Simulation summary

Q: What does r2SCAN with semicore states give for an O atom (bonded to 1 In and 2 Ga at 1.83 to 2.21 Å) in amorphous In-Ga-Zn-O (In:Ga:Zn = 1:4:1) (pristine, quenched model 4) (remark: such values missed their lab check; a learned potential made the glass)?
A: The ¹⁷O quadrupole coupling constant (C_Q) is 5.47 MHz.

Q: What does HSE06 on r2SCAN geometries give for an O atom (bonded to 1 In, 1 Ga and 1 Zn; 3.48 Å from the defect) at an O vacancy holding one H (charge -1; as H on metal; the missing O was bonded to 1 In, 1 Ga and 1 Zn; nearest metals Ga at 1.5 Å, Zn at 1.7 Å, In at 2.3 Å, Zn at 3.0 Å and Zn at 3.3 Å) in amorphous InGaZnO4 of low density (5.24 g/cm³) (remark: such values missed their lab check; a learned potential made the glass; it may ionize in a larger cell; metals trap two of the electrons, and in HSE06 such forms are almost never as stable as charge +1)?
A: The ¹⁷O quadrupole coupling constant (C_Q) is 4.85 MHz.

Q: What does HSE06 on r2SCAN geometries give for an O atom (bonded to 3 Ga; 3.23 Å from the defect) at an O vacancy with one H 3.0 Å away (charge -1; as H on metal; the missing O was bonded to 3 Ga; the metals nearest to the vacant site are Ga at 1.0 Å, Ga at 1.8 Å, Ga at 2.5 Å, Ga at 3.0 Å and Ga at 3.2 Å) in amorphous Ga2O3 (remark: such values missed their lab check; a learned potential made the glass; metals trap two of the electrons; includes a lasting rearrangement of the glass; the sign means little, as η is near 1)?
A: The ¹⁷O quadrupole coupling constant (C_Q) is 4.44 MHz.

Q: What does LAK on r2SCAN geometries give for an O atom (bonded to 4 Zn at 1.97 to 2.15 Å) in In-Zn-O in the amorphous phase (In:Zn at. ratio 1:5) (pristine, quenched model 3) (remark: such values missed their lab check; a learned potential made the glass)?
A: The ¹⁷O quadrupole coupling constant (C_Q) is -3.09 MHz.

Q: What does DFT-r2SCAN give for an O atom (bonded to 3 Ga; 2.55 Å from the defect) at interstitial H (charge -1; as a hydroxyl; nearest metals Ga at 2.4 Å, Zn at 2.6 Å, In at 2.8 Å, Ga at 3.0 Å and Ga at 3.1 Å) in amorphous In-Ga-Zn-O (In:Ga:Zn = 2:3:1) (remark: such values missed their lab check; a learned potential made the glass; metals trap two of the electrons, and in HSE06 such forms are almost never as stable as charge +1; includes a lasting rearrangement of the glass; the sign means little, as η is near 1)?
A: The ¹⁷O quadrupole coupling constant (C_Q) is 5.54 MHz and the EFG asymmetry parameter η is 0.96.

Task: estimate the HSE06 on r2SCAN geometries result for an O atom (bonded to 2 Ga and 1 Zn; 2.77 Å from the defect) at an O vacancy holding one H (charge +1; as H on metal; the missing O was bonded to 2 Ga and 1 Zn; nearest metals Ga at 1.7 Å, Zn at 2.0 Å, Ga at 2.5 Å, Ga at 2.8 Å and Ga at 3.2 Å) in Ga-Zn-O in the amorphous phase (Ga:Zn at. ratio 5:1) (remark: such values missed their lab check; a learned potential made the glass).
Answer: ¹⁷O quadrupole coupling constant (C_Q) 5.67 MHz

Q: What does LAK on r2SCAN geometries give for an O atom (bonded to 1 In, 1 Ga and 1 Zn; 2.69 Å from the defect) at interstitial H (charge +1; as a hydroxyl; nearest metals Zn at 2.3 Å, Zn at 2.5 Å, Zn at 2.5 Å, Zn at 2.6 Å and Ga at 2.8 Å) in amorphous In-Ga-Zn-O (In:Ga:Zn = 2:1:3) (remark: such values missed their lab check; a learned potential made the glass)?
A: The ¹⁷O quadrupole coupling constant (C_Q) is 3.62 MHz.

Task: estimate the LAK on r2SCAN geometries result for an O atom (bonded to 3 In; 3.71 Å from the defect) at interstitial H (charge +1; as a hydroxyl; nearest metals Zn at 2.4 Å, Ga at 2.5 Å, In at 2.6 Å, In at 2.8 Å and In at 2.9 Å) in amorphous In-Ga-Zn-O (In:Ga:Zn = 4:1:1) (remark: such values missed their lab check; a learned potential made the glass).
Answer: ¹⁷O quadrupole coupling constant (C_Q) 4.73 MHz

Q: What does LAK on r2SCAN geometries give for an O atom (bonded to 4 In at 2.13 to 2.28 Å) (the lower in coupling of 2 such) in In<sub>2</sub>O<sub>3</sub> in the amorphous phase (pristine, quenched model 7) (remark: such values missed their lab check; a learned potential made the glass)?
A: The ¹⁷O quadrupole coupling constant (C_Q) is -2.15 MHz.

Task: estimate the DFT-r2SCAN result for an O atom (bonded to 2 Ga and 2 Zn; 3.42 Å from the defect) at interstitial H (charge +1; as a hydroxyl; nearest metals Zn at 2.3 Å, Ga at 2.5 Å, Ga at 2.6 Å, Zn at 2.7 Å and Ga at 3.1 Å) in amorphous In-Ga-Zn-O (In:Ga:Zn = 1:3:6) (remark: such values missed their lab check; a learned potential made the glass).
Answer: ¹⁷O quadrupole coupling constant (C_Q) -2.28 MHz and EFG asymmetry parameter η 0.39

Q: What does DFT-r2SCAN give for an O atom (bonded to 1 In and 2 Ga; to 2 In and 2 Ga without the defect; 3.41 Å from the defect) at interstitial H (charge -1; as a hydroxyl; nearest metals In at 2.5 Å, In at 2.5 Å, In at 2.5 Å, Ga at 2.9 Å and Ga at 3.1 Å) in amorphous In-Ga oxide (In:Ga = 1:2) (remark: such values missed their lab check; a learned potential made the glass; metals trap two of the electrons, and in HSE06 such forms are almost never as stable as charge +1; includes a lasting rearrangement of the glass)?
A: The ¹⁷O quadrupole coupling constant (C_Q) is 6.04 MHz and the EFG asymmetry parameter η is 0.35.

Task: estimate the LAK on r2SCAN geometries result for an O atom (bonded to 1 In, 1 Ga and 1 Zn; 3.13 Å from the defect) at an O vacancy (charge 0; the missing O was bonded to 1 In and 2 Zn; nearest metals Zn at 1.6 Å, Zn at 1.6 Å, In at 2.1 Å, Zn at 2.8 Å and In at 3.0 Å) in amorphous In-Ga-Zn-O (In:Ga:Zn = 1:1:2) (remark: such values missed their lab check; a learned potential made the glass).
Answer: ¹⁷O quadrupole coupling constant (C_Q) -4.96 MHz